First-principles data

When TlPdTe [C2/m] is calculated with r2SCAN+rVV10, the real relative permittivity (n² − k²) at 633 nm is 8.2 and the imaginary part of the relative permittivity at 633 nm is 19.
We ran r2SCAN on Hf6Zr2N [Fm-3m] and found that its real relative permittivity (n² − k²) at 633 nm is -5.4 and its imaginary part of the relative permittivity at 633 nm is 19.
When the lanthanum iridium chloride La2IrCl [R-3m] is calculated with r2SCAN+rVV10, the real relative permittivity (n² − k²) at 633 nm is 2.1 and the imaginary part of the relative permittivity at 633 nm is 6.1.
When Sc$_{8}$AsP$_{3}$Se$_{4}$ [R-3m] is calculated with r2SCAN, the real relative permittivity (n² − k²) at 633 nm is 5.5 and the imaginary part of the relative permittivity at 633 nm is 5.4.
We ran r2SCAN on MoRh4Ir [Cmmm] and found that its real relative permittivity (n² − k²) at 633 nm is -26 and its imaginary part of the relative permittivity at 633 nm is 49.
When Sr$_{2}$LaSb$_{2}$ [P-3m1] is calculated with r2SCAN+rVV10, the real relative permittivity (n² − k²) at 633 nm is 13 and the imaginary part of the relative permittivity at 633 nm is 7.0.
We ran r2SCAN on ordered Sc$_{2}$Se$_{2.5}$S$_{0.5}$ [C2/m] and found that its real relative permittivity (n² − k²) at 633 nm is 15 and its imaginary part of the relative permittivity at 633 nm is 1.1.
We ran r2SCAN on PuAu2Zn3 [P6/mmm] and found that its real relative permittivity (n² − k²) at 633 nm is -10 and its imaginary part of the relative permittivity at 633 nm is 16.
We ran r2SCAN on ZnIn$_{4}$ [I4/mmm] and found that its real relative permittivity (n² − k²) at 633 nm is -44 and its imaginary part of the relative permittivity at 633 nm is 13.
We ran r2SCAN on BaAg$_{2}$Sn$_{2}$ [I4/mmm] and found that its real relative permittivity (n² − k²) at 633 nm is 3.1 and its imaginary part of the relative permittivity at 633 nm is 13.
When YAgAu$_{2}$ [Pmmn] is calculated with r2SCAN, the real relative permittivity (n² − k²) at 633 nm is -12 and the imaginary part of the relative permittivity at 633 nm is 12.
When TiPd$_{2}$Zn [Pmmn] is calculated with r2SCAN, the real relative permittivity (n² − k²) at 633 nm is -0.11 and the imaginary part of the relative permittivity at 633 nm is 23.
We ran r2SCAN on La3Ni7Si4 [C2/m] and found that its real relative permittivity (n² − k²) at 633 nm is -3.9 and its imaginary part of the relative permittivity at 633 nm is 19.
We ran r2SCAN on Hf$_{4}$Mn$_{3}$Ru [P4/mmm] and found that its real relative permittivity (n² − k²) at 633 nm is 5.4 and its imaginary part of the relative permittivity at 633 nm is 19.
We ran r2SCAN on FeNi$_{4}$Rh$_{4}$ [I4/mmm] and found that its real relative permittivity (n² − k²) at 633 nm is -17 and its imaginary part of the relative permittivity at 633 nm is 30.
When VNiRuAl [F-43m] is calculated with r2SCAN, the real relative permittivity (n² − k²) at 633 nm is 8.3 and the imaginary part of the relative permittivity at 633 nm is 23.
When Sr2Ir2Ga2B [C2/m] is calculated with r2SCAN, the real relative permittivity (n² − k²) at 633 nm is 2.8 and the imaginary part of the relative permittivity at 633 nm is 12.
We ran r2SCAN on CaInGaSn [Pmmm] and found that its real relative permittivity (n² − k²) at 633 nm is -24 and its imaginary part of the relative permittivity at 633 nm is 19.
When In$_{2}$BiSe [I4$_{1}$/amd] is calculated with r2SCAN+rVV10, the real relative permittivity (n² − k²) at 633 nm is 5.6 and the imaginary part of the relative permittivity at 633 nm is 23.
When SrPdZn$_{2}$Sn [Imm2] is calculated with r2SCAN, the real relative permittivity (n² − k²) at 633 nm is -4.1 and the imaginary part of the relative permittivity at 633 nm is 20.
When CaMg$_{3}$Rh$_{4}$ [P4/mmm] is calculated with r2SCAN, the real relative permittivity (n² − k²) at 633 nm is -5.3 and the imaginary part of the relative permittivity at 633 nm is 12.
We ran r2SCAN on MgVRhIr [P4mm] and found that its real relative permittivity (n² − k²) at 633 nm is 4.8 and its imaginary part of the relative permittivity at 633 nm is 25.
When LaMgIrO$_{6}$ [P312] is calculated with r2SCAN, the real relative permittivity (n² − k²) at 633 nm is 8.1 and the imaginary part of the relative permittivity at 633 nm is 6.7.
We ran r2SCAN on CaLa$_{3}$Al$_{8}$ [R3m] and found that its real relative permittivity (n² − k²) at 633 nm is -4.8 and its imaginary part of the relative permittivity at 633 nm is 26.
When Sr2Zn4Ga [P21/m] is calculated with r2SCAN, the real relative permittivity (n² − k²) at 633 nm is -5.8 and the imaginary part of the relative permittivity at 633 nm is 18.
We ran r2SCAN+rVV10 on SnTeSe [Pnma] and found that its real relative permittivity (n² − k²) at 633 nm is 6.4 and its imaginary part of the relative permittivity at 633 nm is 14.
We ran r2SCAN on Pd$_{6}$Bi$_{2}$Te [Immm] and found that its real relative permittivity (n² − k²) at 633 nm is 0.21 and its imaginary part of the relative permittivity at 633 nm is 16.
We ran r2SCAN on Y$_{2}$FeCo$_{3}$Si$_{4}$ [P-4m2] and found that its real relative permittivity (n² − k²) at 633 nm is -1.8 and its imaginary part of the relative permittivity at 633 nm is 14.
When Mg$_{8}$RhPd$_{2}$ [C2/m] is calculated with r2SCAN, the real relative permittivity (n² − k²) at 633 nm is -13 and the imaginary part of the relative permittivity at 633 nm is 11.
When Nb$_{2}$W$_{2}$Mo$_{3}$ [C2/m] is calculated with r2SCAN, the real relative permittivity (n² − k²) at 633 nm is -2.8 and the imaginary part of the relative permittivity at 633 nm is 26.
We ran r2SCAN on MgPd$_{2}$Ga$_{5}$ [Immm] and found that its real relative permittivity (n² − k²) at 633 nm is -16 and its imaginary part of the relative permittivity at 633 nm is 26.
We ran r2SCAN on Ti$_{3}$Ir$_{2}$Au$_{3}$ [P-62m] and found that its real relative permittivity (n² − k²) at 633 nm is 4.5 and its imaginary part of the relative permittivity at 633 nm is 25.